Calculated properties

DFT-PBE run on HfW5N6 (P-31m), (10-10) surface, 4.3 Å film finished: surface energy per unit area = 2.42 J/m^2
DFT-PBEsol run on orthorhombic Bi2SnGeO7 (Imma, no. 74) (remark: doubtful: it includes the strain energy of another functional's geometry) finished: mixing energy relative to Bi2Sn2O7 and Bi2Ge2O7 in the Fd-3m structure = 0.623 meV per atom